BiCa₂F [P2₁/c], (001) face, 13.8 Å thick film by hybrid DFT (HSE06) -> surface energy 0.39 J/m²
Mo₃Ti₂S₁₀ [Cm], atomically thin sheet, 1-layer slab by r2SCAN+D3(BJ) -> ionization potential 6.27 eV
Ni₂Sr₂S₅O [Amm2] by DFT (LDA) -> calculated band gap 0.00 eV
NiPd₂Co₂ [R3m] by PBEsol+DMFT -> calculated band gap 0.00 eV
Al₃CuIr₂Ru₂ [R-3m] by PET-OMat-S (machine-learned potential) -> volume 13.5 Å³ per atom
Pd₈Mg [I4/mmm], (100) face, 8.2 Å thick film by DFT (LDA) -> work function 5.07 eV
Fe₈N, (101)-oriented slab, approximately 8 Å thick, with Co on the outermost Fe sites by DFT (PBEsol) -> density of states within about 0.2 eV of the Fermi level 0.987 states/eV per atom, spin polarisation near the Fermi level -28.13 %, largest spin moment on one atom 2.900 μB
GaTa₅Si₂ [Fmmm], Sn substitutional on Ga, substituted fraction x = 1/4 by MACE-MPA-0 (machine-learned potential) -> substitution energy 0.91 eV
Zr₃Se₄ [P-1] by DFT (PBEsol) -> calculated band gap 0.00 eV
Al₂Ru₃Mo [P4/mmm], Ni substitutional on Al, substituted fraction x = 1/8 by hybrid DFT (HSE06) -> density of states within about 0.4 eV of the Fermi level 0.510 states/eV per atom
ordered Mg₀.₃₇₅Zn₀.₆₂₅O [Pm] by hybrid DFT (HSE06) -> calculated band gap 3.24 eV
SnZnCoRh [F-43m], (110) face, 6.4 Å thick film by DFT (r2SCAN) (remark: doubtful) -> spin polarisation near the Fermi level -18.95 %